F-43m SiGe(110)/Fm-3m RbCl(110) interface
functional: r2SCAN+rVV10 with HSE06 band edges
valence offset (film less substrate): 4.22 eV
conduction offset (film less substrate): -1.07 eV

Ge(001) with a Mn5Si3 overlayer
functional: r2SCAN with HSE06 band edges
electron barrier: 0.479 eV
hole barrier: 0.174 eV

I41/amd HfSiO4(100) contacted by P63/mmc La(0001), fit 2
functional: r2SCAN+rVV10 with HSE06 band edges
remark: this method failed a lab check: a barrier's change between two metals on one substrate
electron barrier: 1.72 eV
hole barrier: 5.57 eV

Fm-3m Au(100) deposited on Pnma SrH2(011), fit 3
functional: r2SCAN+rVV10
shortest distance across: 1.70 Å
interface dipole: 2.23 eV

Pm-3m ZrIr3(110) deposited on Pnma Sr3GeO(100)
functional: r2SCAN+rVV10
shortest distance across: 2.42 Å
interface dipole: 2.91 eV

I222 Ag2BaSnSe4(010)/R-3m GeSb2Te4(0001) interface
functional: r2SCAN+rVV10 with HSE06 band edges
valence offset (film less substrate): -0.155 eV
conduction offset (film less substrate): 0.490 eV

interface of InGaAs (In content 87.5%) with InAlAs (In content 81.25%), (001) orientation, at the in-plane lattice constant of InP
functional: HSE06 + spin-orbit coupling
electron barrier from the first layer into the second: 0.257 eV
hole barrier from the first layer into the second: 0.125 eV
computed first layer's gap: 0.369 eV
computed second layer's gap: 0.751 eV

Pn-3m SiC2N4(110)/P42/mnm SnO2(110) interface
functional: r2SCAN+rVV10 with HSE06 band edges
valence offset (film less substrate): 1.66 eV
conduction offset (film less substrate): 4.37 eV

Im-3m Li(110) deposited on Cmcm Y3Ge4(001)
functional: r2SCAN+rVV10
work of separation: 1.66 J/m²
shortest distance across: 2.44 Å
contact potential: -1.18 eV

R-3m KNdS2(10-14) deposited on P42/mnm SnO2(101), fit 2
functional: r2SCAN+rVV10
work of separation: 0.965 J/m²
shortest distance across: 2.36 Å
interface dipole: -1.77 eV

Pm-3m YMg(110) deposited on Pnma YAlO3(001)
functional: r2SCAN+rVV10
shortest distance across: 2.14 Å
interface dipole: 0.841 eV

P-4m2 AlGaAs2(112) [zincblende (110)] on R3c BiFeO3(11-20)
functional: r2SCAN+rVV10
work of separation: 1.70 J/m²
shortest distance across: 1.75 Å
interface dipole: 0.241 eV

CaZn2As2 in P-3m1
functional: derived from HSE06 and from an estimate of the branch point (r2SCAN)
shifted height of the branch point above the valence-band top: 0.269 eV

P63/mmc AlTi4N3(0001) deposited on I-4 BAsO4(100)
functional: r2SCAN+rVV10
remark: this method failed a lab check: work of separation
work of separation: 4.95 J/m²

CaI2 in P-3m1
functional: r2SCAN+rVV10
formation energy: -1.8 eV per atom
lab value: formation enthalpy -533 kJ/mol (298 K)

Fm-3m LaS(100) deposited on P-3m1 Sc2C(0001)
functional: r2SCAN+rVV10
shortest distance across: 2.74 Å
contact potential: -2.25 eV